Computed values

HSE predicts that TiTcCoSn (space group F-43m) has a computed lowest direct band-gap energy E_dir of 0.774 eV. HSEsol predicts that the beta-SrHN(001) surface (11.1 Å thin film) has a computed lowest direct band-gap energy E_dir of 2.094 eV. r²SCAN gives N at the O position (4-fold site) in RhPt2ZnO6 (space group Cmmm) (on 1 of 18 sublattice sites) a length of lattice vector a of 7.115 Å, a b-axis length of 10.05 Å, a c of 3.116 Å, an average distance from the impurity site to the 4 nearest atoms of 2.114 Å and an atomic volume change ΔΩ/Ω0 of 0.323 %. SCAN+rVV10 predicts that the Rb2H2Te(010) surface (space group C2/c) (5.9 Å thin film) (remark: doubtful: it includes the strain energy of another functional's geometry) has a surface energy of 0.23 J m⁻². GGA-PBEsol gives La at the U position in cubic Laves phase UIr2 (on 1 of 8 sublattice sites) a length of lattice vector a of 7.459 Å, an average distance from the impurity site to the 16 nearest atoms of 3.179 Å and an atomic volume change ΔΩ/Ω0 of 1.166 %. HSE gives a neutral vacant Ti site in Ti2RuPt5 (space group Pbam) (vs. pure elements, 32 atoms/cell) (remark: doubtful: it includes the strain energy of another functional's geometry) a formation enthalpy of 4.52 eV. SevenNet-0 (machine-learned potential) predicts that a neutral vacant Ti site (11-fold site) in Ti5GaSi2 (space group I4/mcm) (vs. pure elements, 32 atoms/cell) has a formation enthalpy of 2.52 eV. r²SCAN predicts that the Cu2CdGeS3Se(010) surface (space group Cm) (3.9 Å thin film) has an ionization potential of 5.91 eV. BEEF-vdW predicts that a neutral vacant Zn site (4-fold site) in Sr2Zn3InAl4 (space group P-4m2) (calculated in a cell of 30 atoms) has a N(E) within ~0.4 eV of EF of 0.365 states/eV per atom. GGA-PBEsol gives a neutral vacant F site in Mg2PbF6 (space group P-31m) (vs. pure elements, 27 atoms/cell) a formation enthalpy of 5.93 eV. r²SCAN+SOC predicts that Re at the Ti position in Ti3Pt (space group Pm-3n) (on 1 of 24 sublattice sites) has a N(E) within ~0.4 eV of EF of 1.055 states/eV per atom. r²SCAN predicts that a neutral Zn-on-Cu antisite (4-fold site) in La2Cu3ZnAl4 (space group P-4m2) (30-atom cell) has a N(E) within ~0.4 eV of EF of 0.500 states/eV per atom.